{"formula": "RhNiCu3Al5", "sg": "P4mm", "case": "+2% biaxial strain in the (100) plane", "xc": "TM", "density of states within about 0.2 eV of the Fermi level [states/eV per atom]": 0.308}
{"formula": "RbSbV2O6", "sg": "I-42m", "case": "at 6 gigapascals", "xc": "DFT-PBEsol", "density of states within about 0.2 eV of the Fermi level [states/eV per atom]": 0.404, "spin polarisation near the Fermi level [%]": -2.42, "largest spin moment on one atom [μB]": 0.160}
{"formula": "In3AsSb2", "sg": "Cm", "case": "+1.6% [010] uniaxial strain, lateral dimensions fixed", "xc": "SG4", "density of states within about 0.2 eV of the Fermi level [states/eV per atom]": 0.403}
{"formula": "NbPt2Se4Te2", "sg": "Cm", "case": "uniaxial strain ε = +1% along [010]", "xc": "DFT (LDA)", "density of states within about 0.2 eV of the Fermi level [states/eV per atom]": 0.487}
{"formula": "BaNbF6", "sg": "Fm-3m", "case": "fixed SrNbF6 cell", "xc": "WC", "remark": "doubtful: the average over energy may be far from the value at the Fermi level itself, and can even change the other way", "density of states within about 0.2 eV of the Fermi level [states/eV per atom]": 1.623}
{"formula": "PdNiInSb", "sg": "P4mm", "xc": "DFT (r2SCAN)", "density of states within about 0.2 eV of the Fermi level [states/eV per atom]": 0.382, "mean Fermi velocity [10⁵ m/s]": 5.758}
{"formula": "cubic Ti3Sb", "case": "under biaxial strain of -2.4% in the (001) plane, other dimensions fixed", "xc": "DFT (LDA)", "density of states within about 0.2 eV of the Fermi level [states/eV per atom]": 1.665}
{"formula": "FePtSe", "sg": "P-3m1", "case": "fixed FeNiSe cell", "xc": "rev-vdW-DF2", "density of states within about 0.2 eV of the Fermi level [states/eV per atom]": 0.871, "spin polarisation near the Fermi level [%]": -1.51, "largest spin moment on one atom [μB]": 1.412}
{"formula": "V7Ir", "sg": "I4/mmm", "xc": "MVS", "density of states within about 0.2 eV of the Fermi level [states/eV per atom]": 0.879}
{"formula": "Y4Rh2Co2BC", "sg": "I4/mmm", "case": "uniaxial strain ε = -1.5% along [001]", "xc": "DFT-PBEsol", "density of states within about 0.2 eV of the Fermi level [states/eV per atom]": 0.811, "spin polarisation near the Fermi level [%]": -2.04, "largest spin moment on one atom [μB]": 0.058, "energy relative to the unstrained cell [meV/atom]": 3.733, "uniaxial stress, positive in tension [GPa]": -4.426}
{"formula": "BaWPO6", "sg": "P312", "xc": "SCAN", "density of states within about 0.2 eV of the Fermi level [states/eV per atom]": 0.329}
{"formula": "Au5AgSb", "sg": "P4/mmm", "case": "-4.5% biaxial strain in the (100) plane, other dimensions held", "xc": "DFT (r2SCAN)", "density of states within about 0.2 eV of the Fermi level [states/eV per atom]": 0.367, "mean in-plane stress, positive in tension [GPa]": -13.80}
{"formula": "RuZrNbN2", "sg": "R3m", "xc": "revTPSS", "density of states within about 0.2 eV of the Fermi level [states/eV per atom]": 0.545}
{"formula": "PbSnCdTe3", "sg": "Imm2", "xc": "DFT (r2SCAN)", "density of states within about 0.2 eV of the Fermi level [states/eV per atom]": 0.113}
{"formula": "D019 MoIr3", "xc": "MS2", "remark": "doubtful: the average over energy may be far from the value at the Fermi level itself, and can even change the other way", "density of states within about 0.2 eV of the Fermi level [states/eV per atom]": 0.584}
{"formula": "La2Ni4Sb2CN", "sg": "C2/m", "case": "uniaxial strain ε = -0.75% along [010]", "xc": "DFT-PBEsol", "density of states within about 0.2 eV of the Fermi level [states/eV per atom]": 0.742, "energy relative to the unstrained cell [meV/atom]": 0.276, "uniaxial stress, positive in tension [GPa]": -0.771}